| formula | case | method | result |
|---|---|---|---|
| gaseous Sn(NCO)4 | name: tetrakis(isocyanato)tin | ωB97X-D3(BJ) | Sn–N distance (center to ligand) 1.973 Å; minimum bond angle θ(N–Sn–N) 109 °; maximum bond angle θ(N-Sn-N) 110 ° |
| the intermediate in the aqueous cleavage of the Sn-N bond of Sn(OH)3-NHSn(OH)3 (a cluster model of the oxidised surface of a nitride of Sn) by H3PO4 | 3 further explicit waters, etchant at 1 mol/L, a path on which the metal first binds the new group; at this point: with the bond whole and a new group other than water on the metal | B3LYP-D4/C-PCM | Sn–N distance to the leaving group 2.229 Å |
| gaseous Sn(hmds)2 | hmds: bis(trimethylsilyl)amido | PBE0-D3(BJ) | Sn-L bond length (L bound through N) 2.086 Å; IAO partial charge of the central Sn atom 0.81 e; Bader partial charge on the Sn centre 1.20 e |
| gaseous Sn(NMe2)4 | name: tetrakis(dimethylamido)tin (TDMASn) | ωB97X-D3(BJ) | Sn–N distance (center to ligand) 2.011 Å; minimum bond angle θ(N–Sn–N) 105 °; maximum bond angle θ(N-Sn-N) 118 ° |
| second transition state in the aqueous cleavage of the Sn-N bond of Sn(OH)3-NHSn(OH)3 (a cluster model of the oxidised surface of a nitride of Sn) by HF2⁻ | 3 further explicit waters, etchant at 1 mol/L, a path on which the metal first binds the new group; at this point: Sn-F forms and H transfer | B3LYP-D4/C-PCM | Sn–N distance to the leaving group 2.205 Å; imaginary frequency (absolute value) 63 cm-1; Sn-F distance (forming bond) 3.101 Å; ∠(forming bond, bond to LG) 92 ° |
| gaseous Sn(NH2)4 | name: tetraamidotin | ωB97X-D3(BJ) | Sn–N distance (center to ligand) 2.012 Å; minimum bond angle θ(N–Sn–N) 103 °; maximum bond angle θ(N-Sn-N) 124 ° |
| gaseous Sn(NMe2)3⁺ | singlet, cation of: tris(dimethylamido)tin | ωB97X-D3(BJ) | Sn–N distance (center to ligand) 1.934 Å; θ_N-Sn-N 120 ° |
| gaseous Sn(NMe2)⁻ | triplet, anion of: (dimethylamido)tin | ωB97X-D3(BJ) | interatomic distance d(Sn-N) 2.135 Å |
| gaseous Sn(NEtMe)2⁻ | doublet, anion of: bis(ethylmethylamido)tin | ωB97X-D3(BJ) | Sn–N distance (center to ligand) 2.127 Å; θ_N-Sn-N 91 ° |